[r2SCAN meta-GGA] InGaZnO4 (amorphous, quench rate = 270 K/ps), O atom (bonded to 2 In and 1 Zn; 3.01 Å from the defect) at an O vacancy holding one H (charge -1; as H on metal; the missing O was bonded to 2 In and 1 Ga; nearest metals Ga at 1.6 Å, In at 2.1 Å, In at 2.7 Å, Ga at 3.5 Å and Ga at 3.6 Å) (remark: such values missed their lab check; a learned potential made the glass; it may ionize in a larger cell; metals trap two of the electrons, and in HSE06 such forms are almost never as stable as charge +1): quadrupole coupling C_Q of ¹⁷O = 5.57 MHz, field-gradient asymmetry η = 0.53